- NaTa3O8 (Ibam), (011) surface: the study of adsorption in HSE06 (starting from r2SCAN's structures) E<sub>ads</sub> of OH (HSE06) 1.68 eV
- K2Mo2O7 (P-1), (001) surface: the study of adsorption in HSE06 (starting from r2SCAN's structures) E<sub>ads</sub> of OH (HSE06) 2.92 eV
- manganese orthoborate (Pnnm), (011) surface plane: the study of adsorption in HSE06 (starting from r2SCAN's structures) E<sub>ads</sub> of OH (HSE06) 0.38 eV
- geikielite (MgTiO3) (R-3), (01-12) surface: the study of adsorption in HSE06 (starting from r2SCAN's structures) E<sub>ads</sub> of OH (HSE06) 1.54 eV
- Cu<sub>2</sub>MgO<sub>4</sub> (I4<sub>1</sub>/amd), (001) surface plane: the study of adsorption in HSE06 (starting from r2SCAN's structures) E<sub>ads</sub> of OH (HSE06) 1.88 eV
- AsLaO<sub>3</sub> (P2<sub>1</sub>/m), (11-1) surface plane: the study of adsorption in HSE06 (starting from r2SCAN's structures) E<sub>ads</sub> of OH (HSE06) 1.80 eV
- Au<sub>4</sub>LaPd<sub>2</sub> (I4/mmm), (110) surface plane: the study of adsorption in HSE06 (starting from r2SCAN's structures) E<sub>ads</sub> of OH (HSE06) -0.60 eV, HSE06 adsorption energy of O 0.83 eV, difference in adsorption energy (O minus OH) at the HSE06 level 1.43 eV
- Al<sub>3</sub>MoTm<sub>2</sub> (R-3m), (10-11) surface plane: the study of adsorption in HSE06 (starting from r2SCAN's structures) E<sub>ads</sub> of OH (HSE06) -1.84 eV, HSE06 adsorption energy of Cl -2.33 eV, difference in adsorption energy (Cl minus OH) at the HSE06 level -0.492 eV
- C<sub>2</sub>GaTi<sub>3</sub> (P6<sub>3</sub>/mmc), (10-10) surface plane: the study of adsorption in HSE06 (starting from r2SCAN's structures) E<sub>ads</sub> of OH (HSE06) -1.309 eV
- CuGe<sub>4</sub>Zr<sub>2</sub> (Cmcm), (010) surface plane, slab: large: the study of adsorption in HSE06 (starting from r2SCAN's structures) E<sub>ads</sub> of OH (HSE06) -0.089 eV
- K2Hf(BO3)2 (R-3m), (0001) surface: the study of adsorption in HSE06 (starting from r2SCAN's structures) E<sub>ads</sub> of OH (HSE06) 2.53 eV
- O<sub>8</sub>Ta<sub>2</sub>Zn<sub>3</sub> (C2/c), (110) surface plane: the study of adsorption in HSE06 (starting from r2SCAN's structures) E<sub>ads</sub> of OH (HSE06) 2.27 eV